Simulation summary

BiNiV2O8 (P-3m1)
functional: r2SCAN+U
bulk modulus B0: 101 GPa